Calculated properties

In2MoO6 (P4_2/mnm) | r2SCAN+rVV10 | volume 12 Å³/atom
Cs3TiTe3 (C2/m) | HSE06 | theoretical least direct gap 1.87 eV